BaPdGa₃ [I4mm] by TM => E_f -0.6 eV per atom
HgCd₃Te₄ [I4̄2m] by DFT (PBEsol) => E_f -0.3 eV per atom
Zr₂InC MAX phase by hybrid DFT (HSE06) (remark: doubtful: it includes the strain energy of another functional's geometry) => E_f -0.9 eV per atom
VPd [Pmma] by rev-vdW-DF2 => E_f -0.2 eV per atom
NbNi₅ [P6̄2m] by vdW-DF-cx => E_f -0.2 eV per atom
LaPdInGa₂ [I4̄m2] by DFT (PBEsol) => E_f -0.7 eV per atom
K2SnNbO6 [Fm-3m] by rSCAN (remark: doubtful: it includes the strain energy of another functional's geometry) => E_f -2.2 eV per atom
SrAu₂Al₃ [P6/mmm] by DFT (LDA) => E_f -0.6 eV per atom